Computed values

MgS2 in R-3m, (11-20) face, film thickness 9.8 Å / r²SCAN / electron affinity χ 3.73 eV
In5Ga2PSb6 in R3m / GGA-PBEsol / lattice parameter a 4.466 Å / c lattice constant 76.65 Å
CaZn11 in I41/amd, neutral V_Zn (site 1 of 3), periodic cell with 24 atoms / r2SCAN+D3(BJ)-ATM / density of states N(E) averaged over approximately E_F ± 0.4 eV 0.213 states/eV per atom
Cs2MoO2S2 in C2/c / HSE / calculated direct band gap 3.467 eV